Calculated properties

Formula & Symmetry & System & Functional & Remark & Result \\
\hline
Ni2Pt7 & P-31m, no. 162 & - & r2SCAN meta-GGA & - & softest optical mode frequency at q = 0 (negative if unstable) 63.07 1/cm \\
ReMo2SSe5 & Cm, no. 8 & (001) biaxial strain, ε∥ = -2.4%, ε⊥ = 0 & r2SCAN+D3(BJ) & - & softest optical mode frequency at q = 0 (negative if unstable) 68.46 1/cm \\
LaNiPdAs2 & I-4m2 & +1.5% biaxial strain in the (110) plane & MACE-MPA-0 (machine-learned potential) & - & softest optical mode frequency at q = 0 (negative if unstable) -40.10 1/cm \\
CoTi2 & I4/mmm, no. 139 & at a pressure of 2 GPa & HISS & - & softest optical mode frequency at q = 0 (negative if unstable) 242.3 1/cm \\
W8SiGe3 & P422, no. 89 & - & HSE06 hybrid DFT & - & softest optical mode frequency at q = 0 (negative if unstable) 86.03 1/cm \\
Ag8Al & I4/mmm & -1.5% biaxial strain in the (110) plane & SevenNet-l3i5 (machine-learned potential) & - & softest optical mode frequency at q = 0 (negative if unstable) 75.57 1/cm \\
WRbF6 & R-3, no. 148 & same cell size and shape as RbCrF6 & PET-OMat-S (machine-learned potential) & - & softest optical mode frequency at q = 0 (negative if unstable) 67.31 1/cm \\
Al9Nb2Ta & Fmmm, no. 69 & - & PET-MAD-S 1.6 (machine-learned potential) & - & softest optical mode frequency at q = 0 (negative if unstable) 95.33 1/cm \\
Ir2SrAs2 & I4/mmm, no. 139 & - & PET-MAD-S 1.6 (machine-learned potential) & - & softest optical mode frequency at q = 0 (negative if unstable) 85.19 1/cm \\
Sn4Ge7Si & P3m1, no. 156 & -3% biaxial strain parallel to (0001) & MACE-MPA-0 (machine-learned potential) & - & softest optical mode frequency at q = 0 (negative if unstable) 27.85 1/cm \\
AgYS2 & P212121, no. 19 & - & PET-OMat-S (machine-learned potential) & - & softest optical mode frequency at q = 0 (negative if unstable) 31.38 1/cm \\
Zr4C2SbTe & P-6m2, no. 187 & - & DFT (PBEsol) & - & softest optical mode frequency at q = 0 (negative if unstable) 86.41 1/cm; phonon-limited in-plane resistivity ρab at 300 K 22.60 micro-ohm cm; 300 K lattice-scattering resistivity along c 39.29 micro-ohm cm; dimensionless electron–phonon coupling λel-ph 0.426; electron mean free path at 300 K 7.957 nm \\
MnCo & Pmma & at 8 GPa & HSE12 & - & softest optical mode frequency at q = 0 (negative if unstable) 168.2 1/cm \\
ScSeF & P63/mmc, no. 194 & - & DFT (PBEsol) & - & softest optical mode frequency at q = 0 (negative if unstable) 95.48 1/cm \\
TeSe2 & C2/m & +1% uniaxial strain along [001] & optB86b-vdW & doubtful: it relaxed to a cell whose proportions differ from the given one's by over 8% & softest optical mode frequency at q = 0 (negative if unstable) -66.69 1/cm \\
RhLiNa2H6 & P-3m1, no. 164 & -1.6% biaxial strain parallel to (0001) & HSE06 hybrid DFT & - & softest optical mode frequency at q = 0 (negative if unstable) 137.4 1/cm \\